DFT results

Task: estimate the r2SCAN+rVV10 result for aluminium monoxycarbide in Pna21 (remark: with a line 74% as strong at 783 cm⁻¹).
Answer: Raman shift of the strongest line from 700 to 1400 cm⁻¹ 723 cm-1